Calculated properties

According to DFT-LDA, Te replacing I in AuI in Cmme (1 out of 16) (remark: doubtful: the moment doesn't fit the electron count, so bands are partly filled on this k-mesh) has a total magnetic moment per cell of 0.750 Bohr magnetons and a largest atomic spin magnetic moment of 0.459 Bohr magnetons.
According to r2SCAN+rVV10, N replacing O (site 6 of 6) in Br₂O₆Sr in Cc (1 out of 24) (remark: doubtful: it includes the strain energy of another functional's geometry) has a substitution energy E_sub of 4.41 eV.
At the DFT (PBEsol) level, ordered Ge₀.₀₆₂₅Si₀.₉₃₇₅ in Pmm2 shows an a of 3.855 Å, a cell parameter along the b axis of 7.712 Å and a c-axis length of 10.87 Å.
At the HSE06 hybrid DFT level, W2Mo5C7 in P-6m2 shows a C33 of 991.3 GPa, a C44 of 309.9 GPa and a VRH Poisson's ratio of 0.207.
According to HSE12s, tetragonal double perovskite O₆Sr₂WZn has a computed smallest valence-to-conduction band gap at the same k-point of 5.000 eV.
According to r2SCAN meta-GGA, CsRbLi2Cd2Te4 in C222 has a CBM effective mass of 0.20 m0.
At the MACE-MPA-0 (machine-learned potential) level, a neutral Pd monovacancy (next to 10 Pd and 3 Si) in Pd₅Si in Cmcm (36-atom host supercell, Pd-rich regime) shows a formation enthalpy of 1.37 eV.
According to DFT (PBEsol), the (11-20) surface of In2GeSTe2 in P3m1 (4.1 Å film) has a surface energy per unit area of 0.18 J/m2.